compound & symmetry & system & method & remark & result \\
\hline
the aqueous cleavage of the In-O bond of In(OH)2(H2O)-OIn(OH)2(H2O) (a cluster model of In2O3) by HF with H3O⁺ & - & 3 further explicit waters, etchant at 1 mol/L, its parts already together, a path on which the metal first binds the new group & PBE0-D3(BJ)/SMD//B3LYP-D4 & this method missed its lab check; the metal has fewer neighbors than in many solids, so may react far more easily than its film; the metal may hold too few waters; ωB97M-V's barriers on metals are below measured ones; forms with a further bridge, which can be much lower, were left out & free energy of activation ΔG$_{act}$ (25 °C, max. rise from reactants or any prior minimum) 51.3 kJ mol⁻¹; lg(k/s⁻¹) per bond from Eyring theory at 25 °C and c(preassociated etchant) = 1 mol/L 3.8 \\
AlN & F$\bar{4}$3m & S on N's site at the intrinsic stacking fault on (111), charge +1, relative to its site in the bulk on the polar fault's lower-energy side & r2SCAN (VASP) & not checked against measurements; uncertain by about 0.02 eV from the potential step across the fault & site energy at 0.3 Å from the fault center toward the anion face (hexagonal stacking) 0.507 eV; E$_{seg}$ (hexagonal stacking, 2.2 Å from the fault midplane toward the cation face) 0.147 eV; E$_{site}$ (cubic stacking, 2.8 Å from the fault midplane toward the anion face) 0.542 eV; E$_{seg}$ (cubic stacking, 4.7 Å from the fault midplane toward the cation face) -0.078 eV; E$_{seg}$ (cubic stacking, 12.3 Å from the fault midplane toward the cation face) 0.003 eV \\
gaseous SiBr3I & - & name: tribromoiodosilane & binary-encounter-Bethe (BEB) theory on Hartree-Fock orbitals with an ωB97M-V threshold & not checked against measurements & maximum total electron ionization cross section σ$_{max}$ 19.1 Å²; incident electron energy at maximum ionization cross section 60 eV \\
Re_1 on W(110) & - & unreacted with the surface & r2SCAN+rVV10 & this method missed its lab check & atomic binding energy to the surface, referenced to the atom in vacuum (positive if bound) 6.95 eV \\
Al2La & Fd-3m & interstitial Cl & LAK + defect scattering theory & not checked against measurements & residual resistivity per atomic percent in the dilute limit 41.2 μΩ cm per at.% \\
hydrogen-passivated silicon (001) 2×1 surface at +3.0% strain parallel to the surface & - & neutral C atom on Si's site, 2.51 nm² cell & RPBE//r2SCAN+rVV10 & r2SCAN+rVV10 missed its lab check & energy change on moving the atom from the ninth to the sixth layer -0.03 eV \\
clean (111) surface of copper & - & Fe atom (in C4FeO4; bonded to 4 C, and to 3 Cu of the surface) of reacted Fe(CO)5 (split into C4FeO4 (on Cu) and CO (on Cu)), coverage 1.14 per nm² & r2SCAN ΔSCF on r2SCAN+rVV10 geometries & its lab check passed, but had no case like this; its calibration, in a metal, may not carry over; other products may be lower; less sure for a transition metal in a compound & Fe 2p3/2 core-electron binding energy (CEBE) from E$_F$ on a scale anchored to one measured line 707.96 eV \\
clean (111) facet of Cu$_2$O & - & ordered monolayer of the thiol C10H5F17S (R-SH → RS* + H*, R = 1H,1H,2H,2H-perfluorodecyl, H* on a surface anion), 2.15 molecules per nm², 2 per cell & rev-vdW-DF2 & a non-stoichiometric surface may be more stable; includes a rearrangement of the surface & number of gauche defects in the tails 0 per cell; ⟨N$_{bonds}$⟩ (molecule–surface) 2.5 per molecule; average S–Cu bond length (molecule–surface) 2.24 angstrom \\
ferroelectric Pca2_1 HfO$_2$(001) film sandwiched between Mo(110) electrodes under short-circuit conditions & - & 6 cation planes thick, bcc Mo strained to fit the film, abrupt single-domain model, polarization counted from cubic fluorite & r2SCAN+rVV10 & not checked against measurements & average out-of-plane polar cation–anion displacement in the bulk 0.29 angstrom \\
a-Al$_2$O$_3$ functionalized with OH at 7.2 groups/nm² & - & I atom (bonded to Si; accepting an H bond from O; one of 3 alike) of intact adsorbed SiI4, coverage 0.90 per nm² & HSE06 ΔSCF on r2SCAN+rVV10 geometries & not checked against measurements; one small patch, and a learned potential made the glass; the surface is metastable, as it has a lower form; at best metastable, as a reacted form is lower & I 3d5/2 core-level shift with respect to Si-bound I in gaseous SiI$_4$ -2.11 eV \\
non-crystalline MgSiO$_3$ & - & reaction Si-O + NH3 → Si-NH2 + H-O of one molecule with one Si-O bond, at one 1.61 Å bond picked as typical, with the attacked Si bonded to 4 O, and the leaving O to 1 Si and 3 Mg at angles of 82°, 99° and 113° to the bond & transition-state theory on r2SCAN+rVV10 & not checked against measurements; a learned potential made the glass; other bonds change too; may be several orders of magnitude too high; the search is unsure in glasses with a metal; includes the molecule's move from another atom, where it may react more easily; the attacked bond doesn't fully break; no tunnelling or back reaction & log10(k/s⁻¹) at 25 °C, with the molecule already next to the bond -11.9 \\
RhAl & Pm$\bar{3}$m & cobalt substituting for rhodium & PBEsol + defect scattering theory & not checked against measurements; it's magnetic in only some functionals & residual resistivity per atomic percent in the dilute limit 0.943 μΩ cm per at.% \\
SrTiO$_3$(001) (tetragonal phase, SrO termination, no adsorbates) & - & etch step CH3F(g) → CH3 (on 1 O) + F (on 2 Sr) (CH3F breaking its C-F bond), 1.21 nm² cell & transition-state theory on rev-vdW-DF2//r2SCAN+rVV10 & not checked against measurements & log10 of the reaction rate per free site (s⁻¹) from the gas at 1 Torr and 25 °C -20.5; log10 of the reaction rate per free site (s⁻¹) from the gas at 1 Torr and 250 °C -10.7; log10 of the reaction rate per free site (s⁻¹) from the gas at 1 Torr and 600 °C -5.3; common logarithm of the elementary-step rate constant in s⁻¹ at 25 °C, referenced to the adsorbed state -15.9; common logarithm of the elementary-step rate constant in s⁻¹ at 250 °C, referenced to the adsorbed state -3.9; common logarithm of the elementary-step rate constant in s⁻¹ at 600 °C, referenced to the adsorbed state 2.6 \\
beta-Ga2O3 & C2/m & In on Ga's site next to a vacancy of Ga, in its lowest form at each charge & r2SCAN & the supercell may bias an open shell's anisotropy; not checked against measurements & lowest principal value of the elastic dipole tensor for q = -2, E$_F$ = E$_{VBM}$ (positive = expansive) -3.0 eV; middle of the three eigenvalues of the elastic dipole P, charge state q = -2, Fermi level pinned at the VBM, P > 0 for expansion 13.0 eV; maximum principal elastic dipole, charge -2, E$_F$ − E$_{VBM}$ = 0 (positive for expansion) 15.9 eV \\
thermal ALD of RuSi with RuCl₄ as the first precursor and SiH₂Cl₂ as the co-reactant on the Ru/Si-terminated (110) face of CsCl-structured RuSi & - & doses: 10 Pa for 2 s then 100 Pa for 10 s, with 5 s purges & a mean-field microkinetic model on optB88-vdW//rev-vdW-DF2 (worse than guessing on published processes) & this model missed its lab check; growth from the precursor alone may be false; some by-products' volatility is assumed; unlimited, CVD-like growth from an endless supply of gas, off the film's composition; the amount may depend on the film's assumed reach & net Ru loading per cycle at T = 400 °C 37 atoms/nm²; net Si loading per cycle at T = 400 °C 56 atoms/nm² \\
Ca-substituted polar orthorhombic ZrO$_2$ with Ca on 3.12% of cation sites and 1.56% of the O sites vacant to compensate it & - & (001) film at +1% biaxial strain, one quasi-random Zr31CaO63 cell, uniform polarization reversal with the polar and spacer layers swapping roles & r2SCAN & not checked against measurements & relative energy of the reversed state (initial state = 0, dopants not redistributed) 13.8 meV per formula unit; P$_s$ = ΔP/2 along the c axis 43.5 μC/cm2 \\
clean (111) surface of iridium & - & surface Ir atom (bonded to H and 9 Ir, and to Si of the adsorbate; 0.2 Å above the adsorbate-free surface's top heavy atom) beside reacted SiH2I2 (split into SiH (on Ir), H (on Ir) and 2 × I (on Ir)), coverage 0.98 per nm² & r2SCAN on r2SCAN+rVV10 geometries & other products may be lower & Bader charge on Ir in the ground state -0.33 e; final-state partial charge on Ir from Bader analysis, including the charge of the core hole -0.45 e \\
hydrogen loss from adsorbed CH$_3$NH (CH$_3$NH* → CH$_3$N* + H*) on the Si/Ti-terminated C54-TiSi$_2$(131) slab with bulk axes a < b < c & - & - & harmonic transition-state theory on optB88-vdW//rev-vdW-DF2 & the same calculation in rev-vdW-DF2 missed its lab check on barriers & log10 of the forward rate constant in s⁻¹ at 200 °C 3.4; log10 of the forward rate constant in s⁻¹ at 300 °C 5.1; log10 of the forward rate constant in s⁻¹ at 400 °C 6.3; log10(k$_{rev}$/s⁻¹) at 300 °C, per site at unit coverages -0.1 \\
Ru(CH$_3$C(CH$_2$)CC(CH$_2$)CH$_3$)* → Ru* + CH$_3$C(CH$_2$)CC(CH$_2$)CH$_3$* on Ru(10$\bar{1}$1) & - & - & optB88-vdW//rev-vdW-DF2 & this method puts whole depositions too far uphill & reaction energy relative to isolated adsorbed species, without coadsorbate interactions -0.34 eV \\
gas-phase reaction Al(CH3)BrCl → AlCl + CH3Br & - & - & PBE0-D3(BJ) & not checked against measurements & enthalpy of reaction at 298 K 284.8 kJ mol⁻¹; Δ$_r$S(298 K, 1 bar) 121 J/(mol K) \\
the gas-phase ligand exchange AlH(CH3)2 + SiH3N(CH3)2 → AlH(N(CH3)2)(CH3) + SiH3CH3 & - & - & transition-state theory with Eckart tunneling on ωB97M-V//ωB97X-D3(BJ) & not checked against measurements; overstated, as the saddle lies below the reactants & log10 k at 100 °C (high-pressure limit, k in cm³ molecule⁻¹ s⁻¹) -18.3; log10 k at 200 °C (high-pressure limit, k in cm³ molecule⁻¹ s⁻¹) -17.9; log10 k at 300 °C (high-pressure limit, k in cm³ molecule⁻¹ s⁻¹) -17.6; log10 k at 400 °C (high-pressure limit, k in cm³ molecule⁻¹ s⁻¹) -17.4 \\
α-quartz SiO2 & P3221 & vacancy of O, charge +2 & r2SCAN & - & q$_{Bader}$(Si) for one atom 1.5 Å from the defect center 3.21 e; O Bader charge averaged over 2 atoms located 1.8 Å from the center of the defect -1.60 e; q$_{Bader}$(O) for one atom 1.9 Å from the defect center -1.60 e; q$_{Bader}$(Si) for one atom 3.1 Å from the defect center 3.24 e; Si Bader charge averaged over 2 atoms located 3.2 Å from the center of the defect 3.23 e; O Bader charge averaged over 2 atoms located 3.3 Å from the center of the defect -1.63 e \\
electron-induced loss of a singly charged hydrogen cation from gas-phase SnHF$_2$ leaving neutral SnF$_2$ and 2 free electrons & - & - & CCSD(T)//ωB97X-D3(BJ) & not checked against measurements & thermodynamic energy threshold E$_{thr}$ at 0 K 14.38 eV \\
amorphous HfO2 with 6.7 OH per nm² & - & reaction O-H* + GaMe3 → O-GaMe2* + CH4 (GaMe3 = trimethylgallium), 1.19 nm² cell & r2SCAN+rVV10 & this method missed its lab check on barriers; one patch of a glass that a learned potential made & activation energy from the adsorbed state 0.51 eV; transition-state level, with the zero of energy at the separated reactants -0.65 eV \\
amorphous Si$_2$N$_2$O (1.7 NH$_2$/nm², 3.4 OH/nm², 3.4 NH/nm²) & - & reaction O-H* + SiCl4 → O-SiCl3* + HCl, 1.18 nm² cell, gas at 10 Pa & transition-state theory on r2SCAN+rVV10 & this method missed its lab check on sticking probabilities; its edge-sharing tetrahedra may be unusually reactive; one patch of a glass that a learned potential made; the slab has a lower form; with estimated vibrations & Arrhenius activation energy E$_a$ with the adsorbed state as initial state, T = 250 °C 0.46 eV; log₁₀ of the Arrhenius prefactor for the surface reaction starting from the adsorbed state, in s⁻¹, at 250 °C 11.1; lg(k/s⁻¹) for the reaction starting from the adsorbed state, 250 °C 6.7; lg(k$_{rev}$/s⁻¹), T = 250 °C 5.8; lg of the reactive collision probability at the surface at 250 °C -5.8 \\
4H-SiC (P63mc) with P on 2.78% of the C sites (1.3×10²¹ cm⁻³) & - & periodic array of neutral dopants, site beside 4 Si (hexagonal), at the undoped r2SCAN lattice, site symmetry 3m, no spin-orbit coupling & HSE06 on r2SCAN geometries & not checked against measurements; another form is close in energy, and other methods may prefer it & number of free electrons per dopant atom 1 \\
ferroelectric Pca2_1 Hf$_{0.5}$Zr$_{0.5}$O$_2$(001) film sandwiched between W(110) electrodes under short-circuit conditions & - & 8 cation planes thick, ordered alloy, bcc W strained to fit the film, abrupt single-domain model, polarization counted from cubic fluorite, with 1/2 F added for each outermost cation at its top interface & r2SCAN+rVV10 & not checked against measurements; such voltages were far off in lab checks, mostly with the wrong sign & built-in potential at zero displacement field (top minus bottom electron barrier) -0.08 V \\
beta-Si$_3$N$_4$ & - & carbon substituting for nitrogen complexed with carbon substituting for silicon, charge -3, on the N site with 3 Si at 1.73 to 1.74 Å, atom: C with 1 C at 1.37 Å, 1 N at 1.46 Å and 1 Si at 1.97 Å, part of the defect & PBEsol ΔSCF on r2SCAN geometries & such values missed their lab check & C 1s core-level binding energy shift relative to substitutional C on the Si site in charge state 0 -6.08 eV \\
RhBr$_3$⁻ + Br dissociation channel of electron attachment to an isolated RhBr$_4$ molecule & - & - & r2SCAN-D4//ωB97X-D3(BJ) & not checked against measurements; a ground state's spin is unsure & thermodynamic energy threshold E$_{thr}$ at 0 K -1.80 eV \\
gaseous diisopropylamine (HNiPr2) & - & N atom (bonded to H and 2 C), isolated molecule & r2SCAN ΔSCF on r2SCAN+rVV10 geometries & - & N 1s BE (vs. E$_{vac}$, one-point calibration to experiment) 404.12 eV; E$_B$(N 1s) − E$_B$(N 1s of N bonded to 3 H in gas-phase NH$_3$) -1.40 eV; initial-state contribution to the nitrogen 1s chemical shift from nitrogen with 3 bonded hydrogen neighbours in NH$_3$ vapour -0.02 eV; final-state contribution to the N 1s core-level shift relative to N bonded to 3 H in gas-phase NH$_3$ -1.38 eV \\
wurtzite Al0.67Sc0.33N with La on 16.7% of the cation sites & - & (0001) film at -2% biaxial strain, one quasi-random Al24Sc16La8N48 cell & r2SCAN & not checked against measurements & ε$_{11}$^S (static, ⊥ c) 13.71; static relative permittivity ε$_r$ along c at constant strain 16.12 \\
wurtzite Zn0.67Mg0.33O with uncompensated vacancies on 4.17% of the O sites & - & stress-free, one quasi-random Zn32Mg16O46 cell & r2SCAN+rVV10 & not checked against measurements & longitudinal acoustic velocity along c (open circuit) 6.48 km s⁻¹ \\